Computed values

formula & symmetry & system & method & lattice constant a [Å] & lattice constant c [Å] & mean distance from the doped site to its 12 nearest neighbours [Å] & change in volume per atom [%] \\
\hline
Co$_3$Ru$_2$ & No. 156 & Ni substituting for Ru (Ni$_{\mathrm{Ru}}$) (site 4 of 4), doped with 8.33% nickel & DFT-r2SCAN & 2.598 & 20.38 & 2.603 & -1.067 \\